Calculated properties

compound & system & method & remark & C 1s BE (vs. E$_{vac}$ of the adsorbate-free surface, one-point calibration to experiment) [eV] \\
\hline
hydroxylated monoclinic ZrO$_{2}$(001) surface (7.5 bridging OH/nm²) & C atom (in C9H17N2Zr; bonded to 3 H and N; C-N 1.47 Å; one of 2 alike) of the adsorbed product of the step O-H* + ZrCp(NMe2)3 → O-Zr(C5H5)(NMe2)2* + HNMe2, coverage 0.93 × 10¹⁴ cm⁻² & r2SCAN ΔSCF on r2SCAN+rVV10 geometries & its lab check passed, but had no case like this; the product may have lower forms & 290.39 \\